r²SCAN+rVV10 gives the reaction O-H* + O-Hf(MeCp)2(OMe)* → (O)2Hf(MeCp)2* + MeOH (later ligand exchange; following O-H* + Hf(MeCp)2Me(OMe) → O-Hf(MeCp)2(OMe)* + CH4; the grafted Hf is bonded to one O of the surface) on amorphous SiO2 surface bearing 4.1 OH groups per nm² (surface supercell of 1.45 nm²) (remark: one patch of a glass that a learned potential made) a Bader charge of the reacting Hf atom at the transition state of 2.42 e.
r²SCAN+rVV10 gives the reaction C4H10N* + H* → BuNH2 at a full inhibitor layer of butylamine (bound by BuNH2 + OH* → C4H10N* + H2O; 4.2 per nm²) on a-HfO2 with an OH site density of 6.7 sites/nm² (supercell area of 1.19 nm²) (remark: one patch of a glass that a learned potential made) a Bader charge of the reacting Hf atom at the transition state of 2.65 e, a Bader charge of the reacting O atom at the transition state of -1.32 e, a Bader charge of the reacting H atom at the transition state of 0.58 e and a Bader charge of the reacting N atom at the transition state of -1.28 e.
r²SCAN+rVV10 predicts that the ligand transfer F* + B(CH3)3 → CH3* + BF(CH3)2, which hands CH3 to a top Hf atom (originally bonded to 6 F) on (100) surface of HfF4 (cell area 1.52 nm²) has a Bader charge of the reacting Hf atom at the transition state of 2.82 e, a Bader charge of the reacting F atom at the transition state of -0.83 e, a Bader charge of the reacting B atom at the transition state of 2.12 e and a Bader charge of the reacting C atom at the transition state of -0.53 e.
r²SCAN+rVV10 predicts that the reaction N-H* + Hf(NMe2)4 → N-Hf(NMe2)3* + HNMe2 (Hf(NMe2)4 = tetrakis(dimethylamido)hafnium) at a full inhibitor layer of butanoic acid (bound by nPrCOOH + NH2* → C4H7O2* + NH3; 4.3 per nm²), less one molecule per cell, on amorphous Si3N4 with 4.3 NH2 and 4.3 NH per nm² (1.16 nm² cell) (remark: an unconfirmed saddle; one patch of a glass that a learned potential made; the slab has a lower form) has a Bader charge of the reacting Hf atom at the transition state of 2.43 e.
r²SCAN+rVV10 predicts that the reaction HfCp(NMe2)3 → Hf(C5H5)(NMe2)2* + NMe2* (HfCp(NMe2)3 = (cyclopentadienyl)tris(dimethylamido)hafnium) on clean Cu(111) (supercell area of 0.88 nm²) (remark: crowded by its periodic images) has a Bader charge of the reacting Hf atom at the transition state of 2.19 e and a Bader charge of the reacting N atom at the transition state of -1.11 e.
r²SCAN+rVV10 gives the reaction HfCl4 → HfCl3* + Cl* at a full inhibitor layer of N,N-dimethylaniline (bound by PhNMe2 → C8H10N* + ½ H2; 1.9 per nm²) on clean Ru(0001) (supercell area of 1.57 nm²) (remark: the inhibitors move aside, over an unknown barrier) a Bader charge of the reacting Hf atom at the transition state of 2.10 e and a Bader charge of the reacting Cl atom at the transition state of -0.57 e.
r²SCAN+rVV10 predicts that the reaction HfCl4 → HfCl3* + Cl* at a full inhibitor layer of trichloro(propyl)silane (bound by Si(nPr)Cl3 → SiC3H7* + 3 Cl*; 1.3 per nm²), less one molecule per cell, on clean W(110) (supercell area of 1.48 nm²) has a Bader charge of the reacting Hf atom at the transition state of 1.94 e and a Bader charge of the reacting Cl atom at the transition state of -0.66 e.